Calculated properties

Task: estimate the HSE06 result for TaCo2 (space group Fd-3m) (at 12 GPa).
Answer: net magnetic moment 0.69 μB per atom

Q: What does PBEsol give for MgZn3S2Se2 (space group R3m)?
A: The volume is 21.6 Å³ per atom.

Task: estimate the r2SCAN result for NiCrF5 (space group C2/c).
Answer: largest spin moment on one atom 2.880 μB

Task: estimate the PBEsol result for LuOH (space group R-3m).
Answer: lowest optical phonon at the zone centre (negative if imaginary) 93.63 cm⁻¹